## dmbd adsorbed on Ru(0001), dmbd: 2,3-dimethylbutadiene
optB88-vdW//rev-vdW-DF2 results
remark: the same calculation in rev-vdW-DF2 missed its lab check
energy of adsorption (negative = exothermic): -2.28 eV
ΔEf [CH4(g)/H2(g) reference]: 3.46 eV

## N dangling bond (backed by three Ga) near the interface of Al2O3 on Al0.25Ga0.75N(0001), 1.0 Å into the Al0.25Ga0.75N from interface 2, the N face, (000-1), of Al0.25Ga0.75N against Al2O3, total charge 0, reaction: N• + H2 → N-H + H
r²SCAN results
remark: one path at one site in one model; a doubtful saddle; no saddle lies above both ends; the start was held apart, and is no minimum; only H's modes are counted; not checked against measurements
ΔE_ZPE‡ (forward, H): 0.000 eV
ZPE correction to the forward barrier (D): 0.000 eV
zero-point vibrational energy correction to the reverse activation barrier, ordinary hydrogen (¹H): -0.013 eV
ΔE_ZPE,rev (D): -0.009 eV
reaction-energy shift from zero-point motion for ¹H: 0.013 eV
zero-point vibrational energy (ZPVE) correction to the energy of reaction, deuterium case: 0.009 eV

## tetragonal BaTiO3 [P4mm], As on Ba's site
HSE results
remark: the perfect host is probably unstable at 0 K; a further charge may be stable
lowest stable charge state q: 0.00 e

## zinc-blende GeSi [F-43m], Ba on Si's site
HSE results
remark: not converged with the cell's size; a charge may not be stable; unreliable, as a larger cell changes the relaxation energy greatly
mean energy of the phonons coupled to hole capture by a centre of charge -1: 20 meV

## neutral Ti atom interacting with a neutral Lu atom in vacuum, lowest electronic state found
scalar-relativistic r2SCAN results
energy spacing of the two most stable electronic configurations identified at an interatomic distance of 0.9 Å: 0.99 eV
energy spacing of the two most stable electronic configurations identified at an interatomic distance of 1 Å: 0.20 eV
energy spacing of the two most stable electronic configurations identified at an interatomic distance of 1.1 Å: 0.43 eV
energy spacing of the two most stable electronic configurations identified at an interatomic distance of 1.2 Å: 0.41 eV
energy spacing of the two most stable electronic configurations identified at an interatomic distance of 1.3 Å: 0.04 eV
energy spacing of the two most stable electronic configurations identified at an interatomic distance of 1.4 Å: 0.30 eV

## diamond cubic Si, In–Si complex (In(Si)–Si(i)), charge 0, spin 1/2, about Cs symmetry, nucleus: Si with 4 Si at 2.35 to 2.40 Å, 2.73 Å from the atom with the most spin
DD-PBE0 on HSE06 geometries results
remark: probably depends on the cell's size; rough, as it's sensitive to the k-mesh; the isotropic part lacks core polarization
²⁹Si a_iso: -4.24 MHz
anisotropic part b of the silicon-29 hyperfine interaction (where A∥ = a + 2b): 0.45 MHz

## fluorinated wurtzite ZnO(10-10) with 11.9 F/nm², ligand transfer F* + SiCl2(CH3)2 → Cl* + SiFCl(CH3)2, which hands Cl to a top Zn atom (originally bonded to 4 F and 1 O), 1.34 nm² cell
RPBE//r2SCAN+rVV10 results
remark: r2SCAN+rVV10 missed its lab check on barriers; a higher saddle may lie on the way; the surface is metastable, as it has a lower form
ΔE‡ relative to the adsorbed state: 0.64 eV
relative energy of the transition state, with the separated reactants as zero: 1.10 eV
Ea,rev (from the adsorbed products): 1.83 eV
highest overall barrier between any state and a later state, with the desorption step counted: 1.10 eV

## gas-phase dissociative attachment (e + Sn(GeH3)Cl3 → GeH3⁻ + SnCl3)
PBE0-D3(BJ)//ωB97X-D3(BJ) results
remark: not checked against measurements
Eth (thermochemical, 0 K): 1.03 eV

## amorphous oxide with a metal composition of In:Ga:Zn = 1:1:2, Zn atom (bonded to 4 O; 3.86 Å from the defect) at an O vacancy (charge 0; the missing O was bonded to 1 In and 2 Ga; nearest metals Ga at 1.5 Å, Ga at 1.6 Å, In at 2.3 Å, Zn at 3.1 Å and Ga at 3.4 Å)
LAK on r2SCAN geometries results
remark: such values missed their lab check; a learned potential made the glass
⁶⁷Zn quadrupole coupling constant (C_Q): -22.0 MHz

## the reaction Co(iPr-amd)* → Co(CH3CH(CH2)NC(CH3)NCH(CH3)CH3)* + H* on Co/Si-terminated CoSi(100), iPr-amd: N,N'-diisopropylacetamidinate
harmonic transition-state theory on rev-vdW-DF2 results
remark: this method missed its lab check on barriers
log10 k_fwd (s⁻¹) at 200 °C: 4.5
log10 k_fwd (s⁻¹) at 300 °C: 6.1
log10 k_fwd (s⁻¹) at 400 °C: 7.2
log10 of the reverse reaction rate per site in s⁻¹ at unit coverages and 300 °C: 5.4

## H-capped (001) face of germanium with 2×1 periodicity, cell's unreacted Ge-H bonds (14, held in place) around the step H* + H* → H2(g) (with both atoms from the first of two neighbouring top atoms that aren't dimerised (GeH-H and GeH-H); each site atom also has an outer H), 2.6 nm² cell
PBEsol Born charges results
remark: not checked against measurements; the product may have lower forms; rough, from few k-points
total stretching-mode intensity IIR after the reaction step (surface-normal field): 337 km/mol

## amorphous indium-zinc oxide (1:1 In:Zn), Zn atom (bonded to 4 O; 3.04 Å from the defect) at interstitial H (charge -1; as a hydroxyl; nearest metals Zn at 2.0 Å, In at 2.4 Å, In at 2.7 Å, In at 2.7 Å and In at 3.0 Å)
r²SCAN results
remark: such values missed their lab check; a learned potential made the glass; metals trap two of the electrons, and in HSE06 such forms are almost never as stable as charge +1
⁶⁷Zn quadrupole coupling constant (C_Q): 35.3 MHz
ηQ: 0.75

## cubic Sc2O3 [Ia-3, No. 206], N–H complex (N(O)–H(i)), charge 0, C1 symmetry, local vibrational mode: the 2nd highest of 2, a bend or wag of H across its bond to N
RPBE at r2SCAN's lattice results
harm. freq.: 913 cm⁻¹

## Sc(acac)3 adsorbed on Al/Sc-terminated Al3Sc(111), acac: acetylacetonate
rev-vdW-DF2 results
remark: this method missed its lab check
energy of adsorption (negative = exothermic): -2.92 eV
formation energy ΔEf with respect to solid scandium and gaseous CH4, H2O and H2: 7.16 eV

## initially clean α-MoO3(010) slab in which 10.8 oxygen atoms per nm² have each been exchanged for 2 F, 1.29 nm² cell
r2SCAN+rVV10 results
remark: a rebuilt layer, which a real surface needn't reach; the slab may be too thin
broken backbonds per supercell: 2

## 1T-HfS2 monolayer, free-standing, with adjacent upper-face and lower-face S vacancies at minimum separation and one Mo atom, where it lands, in a periodic sheet of 46 atoms
HSE06+rVV10 on r2SCAN+rVV10 geometries results
highest occupied eigenvalue aligned to the electrostatic vacuum potential on the atom's side: -5.35 eV
LUMO energy relative to the vacuum level on the atom's side: -4.73 eV